DFT-PBEsol run on polar o-ZrO2 co-doped on the cation sublattice with La (6.25%) and Ta (6.25%), stress-free, one quasi-random Zr28La2Ta2O64 cell, uniform polarization reversal with oxygen crossing the cation planes, through Pbcm (remark: not checked against measurements) finished: polarization switching barrier = 122.8 meV per formula unit, E_reversed − E_initial (dopants fixed in place) = -0.2 meV per formula unit, ½ΔP on switching, c-axis component = 67.3 μC/cm²
ωB97M(2)//PBE0-D3(BJ) run on gas-phase reaction CH3NHCH2CH2N(CH3)CH3 → CH3N(CH3)CHCH2 + CH3NH2 (remark: the same calculation in ωB97M-V missed its lab check on main-group barriers) finished: one-step enthalpy of activation, 298 K = 266.3 kJ/mol